First-principles data

When the (O(S)–O(S)) defect complex in 2H-MoS2 (2H polytype, at the measured lattice, charge 0, D3h symmetry, local vibrational mode: the 2nd highest of 4, shared by the defect's O and O) is calculated with DFT (PBEsol), the harmonic frequency is 517 1/cm.
We ran r²SCAN on HSE06 geometries on Cl on O's site next to Y on Al's site in α-Al2O3 in R-3c (charge 0, spin 1/2, about C1 symmetry, nucleus: Al with 6 O at 1.83 to 2.02 Å, 2.89 Å from the atom with the most spin) (remark: this charge is never the stable one) and found that its atomic spin population (Voronoi partitioning) is 0.008 electrons.